DFT results

## C in No. 166, isolated sheet, layer count 3
rev-vdW-DF2 results
energy of cleavage: 0.3 J m-2

## Ca2NF in No. 166, neutral calcium-site vacancy (V_Ca), 28-atom supercell
PBE+D3(BJ) results
total magnetic moment per cell: 2 μB
highest spin moment of any atom: 0.339 μB

## Ti2HfCN2 in No. 44
optB86b-vdW results
computed VBM–CBM gap: 0.0 eV

## zinc-blende SiGe
DFT (LDA) results
computed widest band gap in the vicinity of the Fermi level: 0.553 eV
computed occupied-unoccupied gap: 0.553 eV
lab value: Si0.5Ge0.5 (alloy, amorphous): optical gap = 1.45 eV (film, hydrogenated a-Si,Ge:H, about 50 at.% Ge, glow discharge, Tauc plot)